cubic BN (boron nitride) (F-43m, #216), carbon substitutional on nitrogen paired with a vacancy on the nitrogen sublattice, net charge -1, electron spin 1/2, roughly Cs local symmetry | DFT-HSE06 | net spin on all the B atoms 0.85 electrons | net spin on all the C atoms 0.00 electrons | net spin on all the N atoms 0.15 electrons
tetragonal HfSiO4 (hafnium silicate) (I4_1/amd, #141), boron substitutional on silicon paired with a fluorine substitutional on oxygen, net charge +1, electron spin 1/2, roughly Cs local symmetry | PBEsol on HSE06 geometries | net spin on all the B atoms -0.01 electrons | net spin on all the F atoms 0.00 electrons | net spin on all the Hf atoms -0.02 electrons | net spin on all the O atoms 1.03 electrons | net spin on all the Si atoms -0.01 electrons